{"compound": "Na3Ba2NpO6", "space_group": "C2/m", "method": "r²SCAN", "E_form [eV per atom]": -2.58}
{"compound": "Y4Ni2InSi4", "space_group": "C2/m", "method": "r²SCAN", "E_form [eV per atom]": -0.85}